monoclinic Ga2MgSe2Te2 (C2, No. 5) was studied in BEEF-vdW, where its bulk modulus equals 29 GPa. trigonal Ti2VSiC4 (P3m1, No. 156) was studied in LDA, where its calculated band gap E_g equals 0.00 eV. monoclinic Fr6H2Br3Cl (Cm, No. 8) was studied in GGA-PBEsol, where its shear sound speed (polycrystalline) equals 1.021 km/s and its Debye temperature derived from elastic moduli equals 96.83 K. Within r²SCAN, InGa2AlSb4 (I-4) (+3% uniaxial strain along [110]) is found to have a lattice parameter along the a axis of 6.345 angstrom, a cell parameter along the c axis of 12.30 angstrom, a crystal density of 5.157 g cm⁻³, a mean NN distance of 2.686 angstrom, a minimum distance from In to its nearest neighbors of 2.819 angstrom and a distance from indium to the furthest atom in its first coordination sphere of 2.843 angstrom. Within M06, CdGaAlSe3Te (P1) (on the lattice of CdInAlSe3Te) is found to have a calculated lowest direct bandgap of 2.791 eV. Within LDA, BSi2P (I-42d) (+1.2% uniaxial strain along [100]) is found to have a calculated band gap E_g of 0.18 eV. monoclinic Pd2SiGe2 (Cm, No. 8) was studied in PET-OMat-S (machine-learned potential), where its lowest zone-center optical phonon frequency (negative if imaginary) equals 41.81 cm⁻¹. Within r2SCAN+D3(BJ)-ATM, Sr6Ca2N4Se (R3m) (remark: doubtful) is found to have a hole effective mass (harmonic mean over directions) of 0.864 mₑ.